Calculated properties

* Sb10Se3 (R-3m), point defect V_Se× (3-fold site), 52-atom cell: rVV10 electronic density of states near the Fermi level (within about 0.4 eV) 0.251 states/eV per atom
* Pd6Ge2Sb (P-62m): PET-OMat-S (machine-learned potential) (remark: without LO-TO splitting) highest optical phonon frequency at Γ 215 1/cm
* Pd9CuBi2 (P4/mmm), point defect Co_Pd (site 4 of 4), 1 in 18: HSE06 electronic density of states near the Fermi level (within about 0.4 eV) 0.289 states/eV per atom, spin polarization near the Fermi level -7.90 %, net spin magnetization integrated over the cell 2.983 Bohr magnetons, largest single-site spin moment (m_max) 2.551 Bohr magnetons
* AgCrTe2 (R-3m), (11-20) surface, 7.9 Å film: r2SCAN+rVV10 magnetization M 0.8 Bohr magnetons per atom
* Ti4SiN2 (Cmcm): vdW-DF3-opt2 (remark: doubtful: it includes the strain energy of another functional's geometry) ΔHf -1.5 eV/atom
* Ca2ZrSnS6 (P2_1/c): PET-OMAD-S (machine-learned potential) (remark: without LO-TO splitting) highest optical phonon frequency at Γ 366 1/cm
* LaYIrGa (Amm2), (010) surface, 6.2 Å film: r2SCAN mean NN distance 2.673 Å, z_max − z_min of the slab's atomic positions 4.649 Å, smallest interatomic separation 2.513 Å
* Pt5Cu6Zn (Immm), point defect Cu_Pt× (site 2 of 3), 36-atom cell: HSE06 electronic density of states near the Fermi level (within about 0.4 eV) 0.305 states/eV per atom
* UCr6P4 (P-6m2), neutral Cr-on-P antisite (9-fold site), 33-atom cell, from the pure elements: SevenNet-0 (machine-learned potential) E_form 2.3 eV
* Sr2Cu3Se2O2 (I4/mmm), point defect V_Sr×, 36-atom cell, from the pure elements: PBEsol (remark: doubtful: a missing or small moment may come from starting with too little spin, or none) E_form 5.2 eV
* Mn3Cu4Ge2 (P-62m), (10-10) surface, 6.0 Å film: HISS (remark: doubtful: it includes the strain energy of another functional's geometry) E_surf 1.0 J/m2
* CaZnSi (P6_3/mmc), point defect Cu_Zn, 1 in 8: HSE06 substitutional energy 0.1 eV
* α-molybdenum diboride (P6/mmm), point defect Al_Mo, 1 in 8: PBEsol electronic density of states near the Fermi level (within about 0.4 eV) 0.422 states/eV per atom
* Cd3Hg2Te5 (Cm), neutral Te-on-Hg antisite (site 2 of 2), 30-atom cell, from the pure elements: SOGGA (remark: doubtful: it includes the strain energy of another functional's geometry) E_form 1.5 eV
* CuPt-ordered InP0.5As0.5: r2SCAN cell parameter a 4.246 Å, c 20.82 Å, calculated density 5.142 g/cm3, mean NN distance 2.581 Å, smallest interatomic separation 2.560 Å
* NbRh3 (Pm-3m), point defect Pd_Rh, 16.7% Pd: revTPSS electronic density of states near the Fermi level (within about 0.4 eV) 0.635 states/eV per atom
* WCuAl (P3112), (0001) surface, 4.2 Å film: r2SCAN+SOC work function Φ 4.6 eV
* sodium peroxide (Immm), (010) surface, 19.4 Å film: r2SCAN E_surf 0.6 J/m2
* MgIr2O6 (P4_2/mnm), point defect V_Mg×, 36-atom cell: vdW-DF-cx electronic density of states near the Fermi level (within about 0.4 eV) 0.513 states/eV per atom
* tritin tetroxide (P2_1/c), point defect Cu_Sn (6-fold site), 1 in 12: rVV10 (remark: doubtful: the moment doesn't fit the electron count, so bands are partly filled on this k-mesh) net spin magnetization integrated over the cell 1.432 Bohr magnetons, largest single-site spin moment (m_max) 0.778 Bohr magnetons
* ordered Sc0.375In0.375Al0.25N (P3m1), point defect O_i×, 32-atom cell, from the pure elements: MACE-MPA-0 (machine-learned potential) E_form 0.2 eV
* Sr2As (I4/mmm): PBEsol volume 32 Å3/atom
* Fr2NaAlCl6 (Fm-3m), point defect Ca_Na, 1 in 4: r2SCAN computed maximum gap around the Fermi energy 4.548 eV, computed E_gap (HOMO-LUMO) 0.000 eV
* ordered Ba0.5Sr1.5SH2 (Cm): PBEsol longitudinal sound velocity vl (polycrystalline) 4.601 km s⁻¹, shear sound speed (polycrystalline) 2.659 km s⁻¹, θD from elastic constants 315.9 K